Within PBEsol ΔSCF on r2SCAN+rVV10 geometries, a Si atom (in SiH3; bonded to 3 H, and to 2 O of the surface) of the adsorbed product of the step O-H* + SiH3(NSi2H6) → O-SiH3* + disilazane on hydroxylated monoclinic HfO2(-111), with 2.3 terminal OH and 2.3 bridging OH per nm² (coverage 0.76 per nm²) (remark: not checked against measurements; the product may have lower forms) is found to have a core-level Si 2p3/2 binding-energy shift (relative to Si bonded to 3 H and N in gaseous SiH3(NSi2H6)) of -1.00 eV.